DFT results

Within LAK on r2SCAN geometries, InGaZnO4 (R3m) with Nb on 11.1% of the In sites (1.4×10²¹ cm⁻³) (crystal with Ga and Zn in separate layers, periodic array of neutral dopants, at the undoped r2SCAN lattice, site symmetry m, no spin-orbit coupling) (remark: the same calculation in HSE06 missed its lab check; another form is close in energy, and other methods may prefer it) is found to have a computed electron-induced band gap change in the pristine host (jellium model, equal carrier density) of 0.017 eV, an increase in the absorption threshold energy on adding the same number of electrons to the undoped host in jellium of 1.343 eV, an optical effective mass m*_opt of the dopant-free host with as many extra electrons and a uniform neutralizing background of 0.465 m0 and an unscreened ħω_p (undoped host, same electron count, jellium background) of 2.01 eV.
Y₂Au₂In [P4/mbm] (r2SCAN-optimized geometry) was studied in PBEsol + Boltzmann transport with a constant mean free path (remark: the same calculation in r2SCAN missed its lab check; the mean Hall coefficient's sign depends on the scattering that is assumed; so anisotropic that a polycrystal's value can lie far from the mean), where its ordinary low-field Hall coefficient RH for B ∥ a at 295 K (negative for electrons) equals 1.32 ×10⁻¹⁰ m³/C, its low-field ordinary RH (295 K, H ∥ c) equals -1.17 ×10⁻¹⁰ m³/C and its directionally averaged low-field Hall coefficient R0 at T = 295 K equals 0.493 ×10⁻¹⁰ m³/C.
Within rev-vdW-DF2 on r2SCAN+rVV10 geometries, one He atom in amorphous Ta2O5 (at one cell's bottleneck, in a ring of 7 Ta and 7 O atoms, centred 1.73 Å from the nearest atom of the undisturbed glass, closest contact He to O 2.09 Å) (remark: not checked against measurements; a learned potential made the glass) is found to have a permeation barrier (highest point on the lowest-barrier path through the glass, relative to the free gas) of 0.90 eV and an activation energy for diffusion, from the most stable site to the top of the easiest path through the glass of 0.91 eV.
The reaction Si-H + HCl → Si-Cl + H2 of one molecule with one Si-H bond in hydrogenated amorphous silicon carbonitride (SiCN:H) with 39% H (modelled as Si36N22C28H54) (mean over 3 typical bonds) was studied in PBE0-D3(BJ) on r2SCAN+rVV10 geometries (remark: barely checked against measurements; the glass is a bond-switching model; probably about 0.2 eV too low, to judge by coupled cluster on molecules), where its transition-state energy relative to the gas-phase molecule and pristine glass equals 1.08 eV and its activation energy Ea from the lowest-energy pre-reaction state at the bond equals 1.55 eV.
Within r²SCAN, a Ga atom (bonded to 4 O; 3.98 Å from the defect) at an O vacancy (charge +2; the missing O was bonded to 1 In and 2 Ga; nearest metals In at 2.0 Å, Ga at 2.6 Å, Ga at 2.7 Å, Zn at 3.1 Å and Zn at 3.3 Å) in amorphous InGaZnO_x (In/Ga/Zn molar ratio 2/1/1) (remark: such values missed their lab check; a learned potential made the glass) is found to have a ⁷¹Ga C_Q of -24.7 MHz and an electric-field-gradient (EFG) asymmetry η of 0.35.
Within r²SCAN, In on Si's site at the Frank partial of interstitial type in Si [Fd-3m] (Burgers vector 1/3⟨111⟩, line along ⟨110⟩, fault plane (111), core structure: 5/7 ring, with every atom fourfold, one defect per 15.4 Å of line) (remark: this method missed its lab check) is found to have an Eb to the dislocation (q = -1, Eb > 0 attractive) of 1.00 eV and an Eb to the dislocation (q = 0, Eb > 0 attractive) of 1.28 eV.
Within r²SCAN, an H atom (neighbours Zn at 1.81 Å (which has 4 O), Zn at 2.13 Å (4 O); nearest O at 2.35 and 2.39 Å) with the most spin in its sphere at interstitial H (charge 0; as H on metal; nearest metals Zn at 1.8 Å, Zn at 2.1 Å, In at 2.6 Å, Zn at 2.8 Å and In at 3.1 Å) in amorphous InGaZnO₄ cooled from the melt at 3 K/ps (remark: a learned potential made the glass; the structure isn't a minimum in HSE06; this form is never the stable one in HSE06) is found to have an A_iso(¹H) of 1056 MHz, a principal value of A(¹H) with the smallest magnitude of 1052 MHz, a ¹H A-tensor principal value (middle by absolute value) of 1054 MHz and a principal ¹H hyperfine coupling constant of greatest magnitude of 1060 MHz.
Within r2SCAN + T-matrix and Boltzmann transport, a P_O center in ZnO (zinc monoxide) (charge state q = 0, spin S = 1/2, defect density 1×10²⁰ cm⁻³) (remark: this method missed its lab check; leaves out scattering by the defect's spin or reorientation; the change in the bonds probably reaches beyond the atoms calculated) is found to have an avg. phonon-defect relaxation rate 1/τ_def (f = 1.5 THz) of 20 ns⁻¹, an avg. phonon-defect relaxation rate 1/τ_def (f = 2 THz) of 75 ns⁻¹, an avg. phonon-defect relaxation rate 1/τ_def (f = 3 THz) of 62 ns⁻¹ and an avg. phonon-defect relaxation rate 1/τ_def (f = 4 THz) of 51 ns⁻¹.
Within transition-state theory on rev-vdW-DF2//r2SCAN+rVV10, the reaction SiH3(NiPr2) → SiH2(NiPr2)* + H* (SiH3(NiPr2) = (diisopropylamino)silane) at a full inhibitor layer of butanethiol (bound by BuSH → C4H9S* + ½ H2; 6.1 per nm²), less one molecule per cell, on bare Cu(111) slab (in-plane cell area 1.48 nm², pressure of the gas 10 Pa) (remark: not checked against measurements; assumes that the H is carried off; with estimated vibrations) is found to have a base-10 logarithm of the per-site net rate in s⁻¹ at 150 °C, assuming no competing reactions of -23.3, a base-10 logarithm of the per-site net rate in s⁻¹ at 250 °C, assuming no competing reactions of -19.1 and a base-10 logarithm of the per-site net rate in s⁻¹ at 350 °C, assuming no competing reactions of -16.2.
Within scalar-relativistic PBE0, an isolated pair of neutral V and Pb atoms (lowest electronic state found, relative to the separate atoms) (remark: not checked against measurements; lacks spin-orbit coupling, which matters here) is found to have an interatomic potential at 1 Å of 189.8 eV, an interatomic potential at 1.1 Å of 126.9 eV, an interatomic potential at 1.2 Å of 85.53 eV, an interatomic potential at 1.3 Å of 57.04 eV, an interatomic potential at 1.4 Å of 37.81 eV and an interatomic potential at 1.5 Å of 25.01 eV.
N₂O on CO-precovered Ru(0001) (7.9 CO/nm²) (A = 1.02 nm²) was studied in r2SCAN+rVV10//rev-vdW-DF2 (remark: the same calculation in rev-vdW-DF2 missed its lab check on clean surfaces; an adsorbed state may be short-lived), where its change in E_ads with respect to the pristine surface (positive = less strongly bound) equals 0.39 eV.
The band of the Hf-Cl stretch of Cl bonded to Hf (the higher in wavenumber of 2 such; one mode per cell) at the reacting site after the step O-HfCl3* + N2H4 → O-HfCl2(NHNH2)* + HCl (earlier: HfCl4 binds at O-H and loses Cl as HCl) on OH-terminated α-cristobalite SiO₂(101) with 4.9 single Si-OH groups per nm² (simulation cell of 1.6 nm²) was studied in rev-vdW-DF2 (remark: the product may have lower forms), where its ⟨d⟩ of the stretching bonds equals 2.356 angstrom.
Al-doped ferroelectric orthorhombic HfO₂ (Pca2_1, 12.5% of cation sites) with charge-compensating vacancies on 3.12% of the O sites and the dopants successively filling adjacent cation planes perpendicular to the a axis (variable-cell relaxation to zero stress, Hf₂₈Al₄O₆₂ supercell) was studied in r²SCAN (remark: not checked against measurements; the polar phase is strongly distorted; uncertain, as one strain is very soft), where its bulk modulus K (VRH) equals 160 GPa and its Hill shear modulus, GH equals 82 GPa.
the oxidation of the Si–H bond in SiHF₂-H by peracetic acid in aqueous solution (reactants plus 3 explicit H2O, etchant conc. 1 M, multistep oxidative route) was studied in LC-ωPBE-D3(BJ)/SMD//B3LYP-D4 (remark: this method missed its lab check), where its Gibbs free energy barrier at 25 °C (largest rise from the reactants or any preceding minimum) equals 95.7 kJ/mol and its log10 of the Eyring rate constant per bond (s⁻¹) at 25 °C and 1 M etchant equals -4.0.
Within RPBE + harmonic transition-state theory on rescaled rev-vdW-DF2 geometries and vibrations, outward diffusion of C at the stepped Ir(211) surface (1.4 C atoms/nm², from its most stable site 2.15 to 4.3 Å deep to that up to 2.15 Å deep) is found to have a rate constant at 200 °C expressed as log₁₀(k/s⁻¹) of -2.0, a rate constant at 300 °C expressed as log₁₀(k/s⁻¹) of 0.6 and a rate constant at 400 °C expressed as log₁₀(k/s⁻¹) of 2.4.
A Cl atom (bonded to Si, and to Si of the surface; Cl-Si 2.28 Å, Cl-surface Si 2.28 Å) of intact adsorbed SiCl4 on bare β-Si₃N₄ (0001) surface (0.67 nm⁻² coverage) was studied in PBEsol ΔSCF on r2SCAN+rVV10 geometries (remark: its lab check passed, but had no case like this; the surface is metastable, as it has a lower form; at best metastable, as a reacted form is lower), where its Cl 2p3/2 binding energy (referenced to the vacuum level of the adsorbate-free surface, calibrated to one measured line) equals 206.09 eV.